Computed values

Q: What does PET-OMAD-S (machine-learned potential) give for the (0001) facet of beryllium oxide (BeO) (P63/m) (slab thickness = 8.3 Å)?
A: The surface energy is 1.29 J/m².

Q: What does TM give for W4Ta2CN5 (P3m1)?
A: The density of states within about 0.4 eV of the Fermi level is 0.340 states/eV per atom.

Task: estimate the r2SCAN meta-GGA result for the (10-10) surface of Sr6RhGa2 (P-62m) (7.6 Å film).
Answer: work function 2.52 eV

Q: What does r2SCAN meta-GGA give for the (10-10) surface of Zr2V3Ru (P63/mmc) (9.0 Å film)?
A: The surface energy is 2.40 J/m².

Task: estimate the DFT-LDA result for a neutral Sn vacancy (V_Sn) in SnGe7 (Imm2) (32-atom simulation cell).
Answer: density of states within about 0.4 eV of the Fermi level 0.179 states/eV per atom

Q: What does r2SCAN+rVV10+SOC give for Bi2GaZr3Hf3 (P-62m)?
A: The density of states within about 0.2 eV of the Fermi level is 0.351 states/eV per atom.

Q: What does MACE-MPA-0 (machine-learned potential) give for Ta substituting for In in wurtzite InN (P63mc) (1 in 18)?
A: The substitution energy is -1.55 eV.

Task: estimate the HSE06 hybrid DFT result for AlSc2Cu3SiSe8 (P-4) (remark: doubtful: it includes the strain energy of another functional's geometry).
Answer: energy of mixing from Cu3Sc3SiSe8 and Cu3Al3SiSe8 in the P-4 structure 2.077 meV/atom